AlH(CH$_3$)Cl* on Al/Ir-terminated IrAl(110) was studied in RPBE//rev-vdW-DF2 (remark: the same calculation in rev-vdW-DF2 missed its lab check on binding energies; a bond is so stretched that an adsorbate may be little more than its pieces), where its harmonic free energy of adsorption at 10 Pa (200 °C) equals -0.97 eV, its harmonic free energy of adsorption at 10 Pa (300 °C) equals -0.71 eV and its harmonic free energy of adsorption at 10 Pa (400 °C) equals -0.44 eV.
AlFI$_2$ on Al-terminated Al$_3$Ti(110) was studied in rev-vdW-DF2 (remark: this method missed its lab check on binding energies), where its harmonic free energy of adsorption at 10 Pa (200 °C) equals -1.02 eV, its harmonic free energy of adsorption at 10 Pa (300 °C) equals -0.75 eV and its harmonic free energy of adsorption at 10 Pa (400 °C) equals -0.48 eV.
Within RPBE//rev-vdW-DF2, CH$_3$ adsorbed on the Ni(111) surface (remark: the same calculation in rev-vdW-DF2 missed its lab check on binding energies) is found to have a harmonic free energy of adsorption at 10 Pa (200 °C) of -0.27 eV, a harmonic free energy of adsorption at 10 Pa (300 °C) of -0.03 eV and a harmonic free energy of adsorption at 10 Pa (400 °C) of 0.21 eV.
MoOCl adsorbed on Si-terminated Mo3Si(110) was studied in rev-vdW-DF2 (remark: this method missed its lab check on binding energies), where its harmonic free energy of adsorption at 10 Pa (200 °C) equals -3.76 eV, its harmonic free energy of adsorption at 10 Pa (300 °C) equals -3.47 eV and its harmonic free energy of adsorption at 10 Pa (400 °C) equals -3.18 eV.
adsorbed MoOCl$_4$ on silicon-terminated MoSi$_2$(10$\bar{1}$1) (hexagonal polymorph) was studied in r2SCAN+rVV10//rev-vdW-DF2 (remark: the same calculation in rev-vdW-DF2 missed its lab check on binding energies), where its harmonic free energy of adsorption at 10 Pa (200 °C) equals -2.39 eV, its harmonic free energy of adsorption at 10 Pa (300 °C) equals -2.10 eV and its harmonic free energy of adsorption at 10 Pa (400 °C) equals -1.82 eV.
Within r2SCAN+rVV10//rev-vdW-DF2, Mo((CH3)3CN)2(N(CH3)2)2 adsorbed on Mo(110) (remark: the same calculation in rev-vdW-DF2 missed its lab check on binding energies) is found to have a harmonic free energy of adsorption at 10 Pa (200 °C) of -3.43 eV, a harmonic free energy of adsorption at 10 Pa (300 °C) of -3.03 eV and a harmonic free energy of adsorption at 10 Pa (400 °C) of -2.63 eV.
CH$_3$NCH$_2$ adsorbate on the silicon-terminated (111) face of TiSi$_2$ in the C54 structure was studied in r2SCAN+rVV10//rev-vdW-DF2 (remark: the same calculation in rev-vdW-DF2 missed its lab check on binding energies), where its harmonic free energy of adsorption at 10 Pa (200 °C) equals -0.52 eV, its harmonic free energy of adsorption at 10 Pa (300 °C) equals -0.24 eV and its harmonic free energy of adsorption at 10 Pa (400 °C) equals 0.04 eV.
RuO$_3$ adsorbed on the Ru(0001) surface was studied in RPBE//rev-vdW-DF2 (remark: the same calculation in rev-vdW-DF2 missed its lab check on binding energies), where its harmonic free energy of adsorption at 10 Pa (200 °C) equals -2.12 eV, its harmonic free energy of adsorption at 10 Pa (300 °C) equals -1.84 eV and its harmonic free energy of adsorption at 10 Pa (400 °C) equals -1.55 eV.
cyclo[C(CH2)CHCHCHCH] adsorbed on Sc/Si-terminated ScSi(010) (axes c < a < b) was studied in r2SCAN+rVV10//rev-vdW-DF2 (remark: the same calculation in rev-vdW-DF2 missed its lab check on binding energies), where its harmonic free energy of adsorption at 10 Pa (200 °C) equals -2.04 eV, its harmonic free energy of adsorption at 10 Pa (300 °C) equals -1.77 eV and its harmonic free energy of adsorption at 10 Pa (400 °C) equals -1.50 eV.
AlBr$_3$ on Al-terminated Al$_3$Ta(110) was studied in optB88-vdW//rev-vdW-DF2 (remark: the same calculation in rev-vdW-DF2 missed its lab check on binding energies), where its harmonic free energy of adsorption at 10 Pa (200 °C) equals -1.09 eV, its harmonic free energy of adsorption at 10 Pa (300 °C) equals -0.83 eV and its harmonic free energy of adsorption at 10 Pa (400 °C) equals -0.57 eV.
Within rev-vdW-DF2, HI adsorbed on Si-terminated Mo5Si3(110) (remark: this method missed its lab check on binding energies; some starts fell apart, so it may be short-lived) is found to have a harmonic free energy of adsorption at 10 Pa (200 °C) of 0.61 eV, a harmonic free energy of adsorption at 10 Pa (300 °C) of 0.83 eV and a harmonic free energy of adsorption at 10 Pa (400 °C) of 1.06 eV.
Within r2SCAN+rVV10//rev-vdW-DF2, CH3C(CH2)OH adsorbed on Rh(111) (remark: the same calculation in rev-vdW-DF2 missed its lab check on binding energies; the slab's lower magnetic state isn't used) is found to have a harmonic free energy of adsorption at 10 Pa (200 °C) of -0.30 eV, a harmonic free energy of adsorption at 10 Pa (300 °C) of -0.02 eV and a harmonic free energy of adsorption at 10 Pa (400 °C) of 0.26 eV.
SiH$_3$CH$_3$ on Ni-terminated δ-Ni$_2$Si(100), axes b < a < c was studied in optB88-vdW//rev-vdW-DF2 (remark: the same calculation in rev-vdW-DF2 missed its lab check on binding energies), where its harmonic free energy of adsorption at 10 Pa (200 °C) equals -0.47 eV, its harmonic free energy of adsorption at 10 Pa (300 °C) equals -0.23 eV and its harmonic free energy of adsorption at 10 Pa (400 °C) equals 0.01 eV.
Within RPBE//rev-vdW-DF2, Al(CH$_3$)Cl$_2$* on Al/Sc-terminated Al$_3$Sc(111) (remark: the same calculation in rev-vdW-DF2 missed its lab check on binding energies) is found to have a harmonic free energy of adsorption at 10 Pa (200 °C) of 0.49 eV, a harmonic free energy of adsorption at 10 Pa (300 °C) of 0.74 eV and a harmonic free energy of adsorption at 10 Pa (400 °C) of 0.99 eV.
Al(C2H5)2Cp adsorbed on Al-terminated RuAl(100) was studied in rev-vdW-DF2 (remark: this method missed its lab check on binding energies), where its harmonic free energy of adsorption at 10 Pa (200 °C) equals -0.31 eV, its harmonic free energy of adsorption at 10 Pa (300 °C) equals 0.02 eV and its harmonic free energy of adsorption at 10 Pa (400 °C) equals 0.34 eV.
cyclo[CH$_2$CH$_2$CH$_2$CH$_2$CH$_2$CH$_2$]* on Si-terminated tetragonal WSi$_2$(112) was studied in optB88-vdW//rev-vdW-DF2 (remark: the same calculation in rev-vdW-DF2 missed its lab check on binding energies), where its harmonic free energy of adsorption at 10 Pa (200 °C) equals 0.54 eV, its harmonic free energy of adsorption at 10 Pa (300 °C) equals 0.77 eV and its harmonic free energy of adsorption at 10 Pa (400 °C) equals 0.98 eV.